nitrogen on the oxygen site near the Al2O3/Al0.25Ga0.75N(0001) interface, 0.7 Å into the amorphous Al2O3 from interface 1, the Ga face, (0001), of Al0.25Ga0.75N against Al2O3, at a site bonded to 2 Al + 1 Ga | TASK (remark: one site in one model; the glass itself may hold the carrier; the same calculation in HSE06 missed its lab check) | (+1/0) charge transition level above the VBM of Al0.25Ga0.75N 0.57 eV
an O vacancy near the interface of SiO2 on the polar faces of Al0.25Ga0.75N, 2.7 Å into the amorphous SiO2 from interface 2, the N face, (000-1), of Al0.25Ga0.75N against SiO2, at a site bonded to 2 Si | HSE (remark: one site in one model; includes a wider rearrangement of the stack; not converged with the cell's size; this method missed its lab check) | (+2/0) charge transition level above the VBM of Al0.25Ga0.75N 3.47 eV | conduction band minimum of Al0.25Ga0.75N minus the (+2/0) charge transition level 0.25 eV | (+2/0) charge transition level above the VBM of amorphous SiO2 4.32 eV | thermodynamic transition level (+2/0), energy below the conduction band minimum of amorphous SiO2 3.16 eV
N_3≡Mg configuration, Mg substituting for the dangling-bond Ga, near the interface of Si3N4 on the polar Al0.25Ga0.75N faces, 0.6 Å into the Al0.25Ga0.75N from interface 1, the metal face, (0001), of Al0.25Ga0.75N against Si3N4 | r²SCAN (remark: one site in one model; one charge is only metastable; the same calculation in HSE06 missed its lab check) | (0/-1) charge transition level above the VBM of Al0.25Ga0.75N 2.98 eV